Calculated properties

ZrPtS4 [P2/m, No. 10] (-3% (100) biaxial strain) was studied in rev-vdW-DF2, where its hole mass (harmonic mean over directions) equals 0.553 m_e, its energy relative to the unstrained cell equals 17.64 meV/atom and its mean in-plane stress, positive in tension equals -4.791 GPa.